LAK on r2SCAN geometries run on Ge:Zn (Fd-3m, 3.12 at.% substitutional, N_Zn = 1.4×10²¹ cm⁻³), periodically doped with neutral impurities, r2SCAN cell parameters from before doping, excluding SOC, CB edge read at the L point (remark: not checked against measurements) finished: M_rms·V_cell for dopant scattering of holes (q = 0.78 Å⁻¹, states 0.40 eV from E_v) = 160 eV Å³